DFT results

crystal & space group & theory & remark & enthalpy of formation [eV atom⁻¹] \\
\hline
NbGaF3 & Pm-3m & GGA-PBEsol & doubtful: a missing or small moment may come from starting with too little spin, or none & -1.6 \\
MgScPt$_{4}$Si$_{2}$ (magnesium scandium platinum silicide) & Amm2, #38 & r²SCAN & - & -1.0 \\
CoAg3Au2Sn8 & Pm & PET-OMat-S (machine-learned potential) & - & 0.0 \\
Pd-Ag-Al compound Pd$_{6}$AgAl$_{2}$ & Fmmm, #69 & MACE-MPA-0 (machine-learned potential) & - & -0.5 \\
TlScF6 & R-3 & HSE & - & -3.0 \\
Ni$_{5}$Al$_{4}$Ge (nickel aluminum germanide) & P4/mmm, #123 & HSE & - & -0.6 \\
CaZn$_{5}$O$_{6}$ (calcium zinc oxide) & P3m1, #156 & LAK & doubtful: it includes the strain energy of another functional's geometry & -2.0 \\
Sn4Si7C & Pm & optB88-vdW & doubtful: it includes the strain energy of another functional's geometry & 0.3 \\